With r2SCAN, we obtain for Pd8Sb2As [C2/m, No. 12] a volume-normalised absorption cross-section of a small spherical particle in water over 400–700 nm of 20 μm²/μm³ and a volume-normalised absorption cross-section of a small spherical particle in water over 700–1350 nm of 5.3 μm²/μm³. With r2SCAN, we obtain for Sc2Zn6Si3 [P-62m] a volume-normalised absorption cross-section of a small spherical particle in water over 400–700 nm of 9.4 μm²/μm³ and a volume-normalised absorption cross-section of a small spherical particle in water over 700–1350 nm of 2.7 μm²/μm³. With r2SCAN, we obtain for YCuAl2 [Cmcm, No. 63] a volume-normalised absorption cross-section of a small spherical particle in water over 400–700 nm of 19 μm²/μm³ and a volume-normalised absorption cross-section of a small spherical particle in water over 700–1350 nm of 8.0 μm²/μm³. Calculations on Ta3Nb4Mo [P4/mmm, No. 123] with r2SCAN yield a volume-normalised absorption cross-section of a small spherical particle in water over 400–700 nm of 13 μm²/μm³ and a volume-normalised absorption cross-section of a small spherical particle in water over 700–1350 nm of 5.2 μm²/μm³. With r2SCAN, we obtain for Y2Pt4GaAl [P-3m1, No. 164] a volume-normalised absorption cross-section of a small spherical particle in water over 400–700 nm of 23 μm²/μm³ and a volume-normalised absorption cross-section of a small spherical particle in water over 700–1350 nm of 5.1 μm²/μm³. With r2SCAN, we obtain for Mg2Cu3Ga2 [C2/m, No. 12] a volume-normalised absorption cross-section of a small spherical particle in water over 400–700 nm of 14 μm²/μm³ and a volume-normalised absorption cross-section of a small spherical particle in water over 700–1350 nm of 4.1 μm²/μm³. With r2SCAN, we obtain for YZrRuIr [F-43m, No. 216] a volume-normalised absorption cross-section of a small spherical particle in water over 400–700 nm of 16 μm²/μm³ and a volume-normalised absorption cross-section of a small spherical particle in water over 700–1350 nm of 4.6 μm²/μm³. With r2SCAN, we obtain for Ca2Mg3Pt2 [C2/m, No. 12] a volume-normalised absorption cross-section of a small spherical particle in water over 400–700 nm of 33 μm²/μm³ and a volume-normalised absorption cross-section of a small spherical particle in water over 700–1350 nm of 4.6 μm²/μm³. Calculations on RhPt6Cu2 [P42/mnm] with r2SCAN yield a volume-normalised absorption cross-section of a small spherical particle in water over 400–700 nm of 11 μm²/μm³ and a volume-normalised absorption cross-section of a small spherical particle in water over 700–1350 nm of 2.1 μm²/μm³. With r2SCAN, we obtain for Ta2Nb5Ga [I4/mmm, No. 139] a volume-normalised absorption cross-section of a small spherical particle in water over 400–700 nm of 14 μm²/μm³ and a volume-normalised absorption cross-section of a small spherical particle in water over 700–1350 nm of 3.2 μm²/μm³. With r2SCAN, we obtain for LaPd4Zn8 [I4/mmm] a volume-normalised absorption cross-section of a small spherical particle in water over 400–700 nm of 23 μm²/μm³ and a volume-normalised absorption cross-section of a small spherical particle in water over 700–1350 nm of 3.7 μm²/μm³. With r2SCAN, we obtain for B2 ZrPd a volume-normalised absorption cross-section of a small spherical particle in water over 400–700 nm of 30 μm²/μm³ and a volume-normalised absorption cross-section of a small spherical particle in water over 700–1350 nm of 4.6 μm²/μm³. Calculations on Ca3Au4Bi [R-3m, No. 166] with r2SCAN yield a volume-normalised absorption cross-section of a small spherical particle in water over 400–700 nm of 19 μm²/μm³ and a volume-normalised absorption cross-section of a small spherical particle in water over 700–1350 nm of 4.7 μm²/μm³. Calculations on LaRhIrGa2 [I-4m2, No. 119] with r2SCAN yield a volume-normalised absorption cross-section of a small spherical particle in water over 400–700 nm of 18 μm²/μm³ and a volume-normalised absorption cross-section of a small spherical particle in water over 700–1350 nm of 5.9 μm²/μm³. Calculations on SrCu3Ge [P4/nmm, No. 129] with r2SCAN yield a volume-normalised absorption cross-section of a small spherical particle in water over 400–700 nm of 25 μm²/μm³ and a volume-normalised absorption cross-section of a small spherical particle in water over 700–1350 nm of 5.9 μm²/μm³. With r2SCAN, we obtain for LiHoGe [P-62m] a volume-normalised absorption cross-section of a small spherical particle in water over 400–700 nm of 12 μm²/μm³ and a volume-normalised absorption cross-section of a small spherical particle in water over 700–1350 nm of 3.1 μm²/μm³. With r2SCAN, we obtain for SrAu4 [I4/mmm] a volume-normalised absorption cross-section of a small spherical particle in water over 400–700 nm of 27 μm²/μm³ and a volume-normalised absorption cross-section of a small spherical particle in water over 700–1350 nm of 6.9 μm²/μm³. Calculations on Sc3Pt3CuGe2 [P-62m, No. 189] with r2SCAN yield a volume-normalised absorption cross-section of a small spherical particle in water over 400–700 nm of 15 μm²/μm³ and a volume-normalised absorption cross-section of a small spherical particle in water over 700–1350 nm of 6.5 μm²/μm³. With r2SCAN+rVV10, we obtain for Y4ScTe5 [I4/mmm, No. 139] a volume-normalised absorption cross-section of a small spherical particle in water over 400–700 nm of 20 μm²/μm³ and a volume-normalised absorption cross-section of a small spherical particle in water over 700–1350 nm of 14 μm²/μm³. Calculations on RuSe [P4/nmm, No. 129] with r2SCAN+rVV10 yield a volume-normalised absorption cross-section of a small spherical particle in water over 400–700 nm of 11 μm²/μm³ and a volume-normalised absorption cross-section of a small spherical particle in water over 700–1350 nm of 3.7 μm²/μm³. Calculations on Ca4AgGa [C2/c, No. 15] with r2SCAN yield a volume-normalised absorption cross-section of a small spherical particle in water over 400–700 nm of 51 μm²/μm³ and a volume-normalised absorption cross-section of a small spherical particle in water over 700–1350 nm of 5.9 μm²/μm³. Calculations on Zr4AsN2S [P-6m2] with r2SCAN yield a volume-normalised absorption cross-section of a small spherical particle in water over 400–700 nm of 17 μm²/μm³ and a volume-normalised absorption cross-section of a small spherical particle in water over 700–1350 nm of 4.8 μm²/μm³. Calculations on Sr2MgAg [P4/mmm, No. 123] with r2SCAN yield a volume-normalised absorption cross-section of a small spherical particle in water over 400–700 nm of 32 μm²/μm³ and a volume-normalised absorption cross-section of a small spherical particle in water over 700–1350 nm of 12 μm²/μm³. Calculations on PdSeS [C2/m, No. 12] with r2SCAN yield a volume-normalised absorption cross-section of a small spherical particle in water over 400–700 nm of 14 μm²/μm³ and a volume-normalised absorption cross-section of a small spherical particle in water over 700–1350 nm of 3.0 μm²/μm³. With r2SCAN, we obtain for Sr2GaGe [Amm2, No. 38] a volume-normalised absorption cross-section of a small spherical particle in water over 400–700 nm of 14 μm²/μm³ and a volume-normalised absorption cross-section of a small spherical particle in water over 700–1350 nm of 5.5 μm²/μm³. With r2SCAN, we obtain for CaMgAg [P-62m, No. 189] a volume-normalised absorption cross-section of a small spherical particle in water over 400–700 nm of 34 μm²/μm³ and a volume-normalised absorption cross-section of a small spherical particle in water over 700–1350 nm of 2.6 μm²/μm³. With r2SCAN, we obtain for BaCuIn4 [Cmcm, No. 63] a volume-normalised absorption cross-section of a small spherical particle in water over 400–700 nm of 15 μm²/μm³ and a volume-normalised absorption cross-section of a small spherical particle in water over 700–1350 nm of 3.1 μm²/μm³. With r2SCAN, we obtain for MoNi6Zn [P4/mmm] a volume-normalised absorption cross-section of a small spherical particle in water over 400–700 nm of 9.6 μm²/μm³ and a volume-normalised absorption cross-section of a small spherical particle in water over 700–1350 nm of 2.2 μm²/μm³. Calculations on Ca3Cu4Ga2 [C2/m, No. 12] with r2SCAN yield a volume-normalised absorption cross-section of a small spherical particle in water over 400–700 nm of 27 μm²/μm³ and a volume-normalised absorption cross-section of a small spherical particle in water over 700–1350 nm of 5.1 μm²/μm³. Calculations on SrNiSnAs [Cmcm, No. 63] with r2SCAN yield a volume-normalised absorption cross-section of a small spherical particle in water over 400–700 nm of 20 μm²/μm³ and a volume-normalised absorption cross-section of a small spherical particle in water over 700–1350 nm of 8.0 μm²/μm³. With r2SCAN+rVV10, we obtain for Y4AuTeSe2 [P2/m] a volume-normalised absorption cross-section of a small spherical particle in water over 400–700 nm of 26 μm²/μm³ and a volume-normalised absorption cross-section of a small spherical particle in water over 700–1350 nm of 11 μm²/μm³. With r2SCAN, we obtain for CaThB8 [Cmmm] a volume-normalised absorption cross-section of a small spherical particle in water over 400–700 nm of 17 μm²/μm³ and a volume-normalised absorption cross-section of a small spherical particle in water over 700–1350 nm of 11 μm²/μm³.